Simulation summary

aluminium monoselenide (AlSe), two-dimensional (2D) nanosheet, +2% in-plane biaxial strain by rev-vdW-DF2 (remark: without LO-TO splitting) → highest optical phonon frequency at Γ 446 cm^-1